{"compound": "Sn7Ni2Gd2Ca", "space_group": "Cmmm", "method": "r²SCAN", "density [g/cm³]": 7.69, "energy above competing phases [meV/atom]": 47, "cohesive energy [eV/atom]": 4.00, "states at Fermi level [per eV per atom]": 0.42}
{"compound": "GaNiHf4(102)", "space_group": "P4/mcc", "system": "no spin", "method": "GGA-PBEsol", "surface energy [J/m2]": 2.12}
{"compound": "Zn4CdSe5", "space_group": "I-4", "method": "r2SCAN+rVV10", "shear modulus [GPa]": 26, "Young's modulus [GPa]": 68}
{"compound": "1T-ZrS2", "method": "r2SCAN+D4", "net moment [μB/atom]": 0.00}